DFT results

Compound & System & Method & Remark & ΔE$_{uptake}$ of the ligand [eV] \\
\hline
β-ZrF4(100) & reaction Zr* + F* + NH3(g) → Zr(NH2)* + HF(g) at a top Zr atom (originally bonded to 6 F), 1.54 nm² cell & ωB97M-V//r2SCAN+rVV10 & not checked against measurements & 0.84 \\
amorphous AlF3 & reaction Al* + F* + HI(g) → AlI* + HF(g) at a top Al atom (originally bonded to 5 F), 1.39 nm² cell & r2SCAN+rVV10 & not checked against measurements; one site of one small amorphous model & 0.51 \\
Ni(111) surface with an adatom & reaction Ni(hfac)* + Hhfac(g) → Ni(hfac)2* + 0.5 H2(g) at the added Ni atom (originally bonded to 3 Ni), 1.30 nm² slab cell & r2SCAN+rVV10 & not checked against measurements; crowded by its periodic images & -2.76 \\
(100) HfF$_4$ with one additional HfF$_4$ unit & reaction Hf* + F* + H(Me2amd)(g) → Hf(Me2amd)* + HF(g) (Me2amd = N,N'-dimethylacetamidinate) at the added Hf atom (originally bonded to 6 F), 1.52 nm² slab cell & rev-vdW-DF2//r2SCAN+rVV10 & not checked against measurements & -0.51 \\